First-principles data

Q: What does DFT (PBEsol) give for N at a vacancy of Ni near Ni on Al's site in Ni2Al3 [P-3m1] (replacing one 2d Al atom) (remark: not checked against measurements)?
A: The formation energy relative to that of interstitial N next to a vacancy of Al, vacancy on the 2d Al site is -0.70 eV.